DFT results

Formula; Method; Remark; Shortest bond from adsorbate F to surface Mo [Å]; Shortest bond from adsorbate Si to surface Mo [Å]; Shortest bond from adsorbate H to surface Mo [Å]; Longest F-Si bond length within the adsorbate [Å]; Si-H bond length within the adsorbate [Å]
adsorbed SiH2F2 on Mo(111); rev-vdW-DF2; some starts fell apart, so it may be short-lived; 2.44; 2.50; 1.86; 1.69; 1.75